r²SCAN gives the Σ3 (110)/(114)[1-10] asymmetric tilt grain boundary in fluorite CoSi2 (remark: a lower structure may exist) a d_min(Co-Co) of 2.48 Å, a d_min(Co-Si) of 2.11 Å and a d_min(Si-Si) of 2.42 Å.